DFT results

[ωB97M-V//ωB97X-D3(BJ)] the gas-phase dissociative electron attachment e⁻ + AlMe2(NH3) → AlMe2⁻ + NH3 (remark: not checked against measurements): thermochemical threshold energy at 0 K = -0.13 eV